Calculated properties

CdI2-type hafnium disulfide, (0001) slab by r2SCAN+rVV10 → ionization potential 6.68 eV
Hg₂SbAs₂P (space group P2₁), (101) slab by r²SCAN → ionization potential 4.57 eV
Zn₅(NH₃)₂(NO₃)₂(OH)₈ (space group C2/m), (100) slab by r2SCAN+rVV10 → ionization potential 6.93 eV
Ag₂InGaTe₂Se₂ (space group Pc), (010) slab by r²SCAN → ionization potential 5.60 eV